Q: What does DFT-HSE06 give for Rb2Ca2Si3O9 (#7)?
A: The calculated band gap is 5.79 eV.